Simulation summary

Crystal, Theory, VBO (film − the substrate) [eV], CBO (film − the substrate) [eV]
P63/mmc Al5C3N(0001) on Cmce P(010), r2SCAN+rVV10 with HSE06 band edges, -0.569, 1.34
GaSe(0001) [P-6m2] on BaO2(001) [I4/mmm], r2SCAN+rVV10 with HSE06 band edges, 0.391, -1.69